Compound, Space group, Case, Theory, Remark, Result
C₆H₁₈SSi₂, C2/c, P = 8 GPa, rVV10, -, theoretical energy gap 4.54 eV
Cu1 Li1 N1, Pmn2₁, -, SevenNet-0 (machine-learned potential), doubtful: it relaxed to a cell whose proportions differ from the given one's by over 8%, G_H 29.58 GPa; Young's modulus E in the Hill approximation 80.10 GPa; ν_VRH 0.354; longitudinal sound velocity v_l (polycrystalline) 5.518 km/s; isotropic aggregate V_S 2.622 km/s; Debye temperature from elastic wave velocities 396.4 K
Cr1 Ga1 Ir1, P3m1, -, rMGGAC, -, theoretical energy gap 0.00 eV
BaSrZrTaO6, I-4m2, -, PBEsol, -, electronic DOS in a window of about ±0.4 eV centered on the Fermi energy 0.189 states/eV per atom
Au5 Ga1 P1, P4/mmm, -, HSE06, -, theoretical energy gap 0.00 eV
Co3 Fe1, Pm3̄m, in the TiCo₃ lattice, LDA, -, magnetic moment 1.81 μ_B/atom
F14 N2 Pd1, I4/m, (001) in-plane biaxial strain of +4.5%, HSE06+D3, -, V/N 13.5 A^3/atom
Na1 Nb1 O6 W1, P4̄2₁m, -, HSE06, -, lattice constant a 4.738 angstrom; c lattice constant 9.972 angstrom; density 5.872 g/cm³; mean distance to the closest neighbouring atom 1.903 angstrom; shortest Nb nearest-neighbour distance 1.887 angstrom; maximum distance from Nb to its first-shell neighbors 2.057 angstrom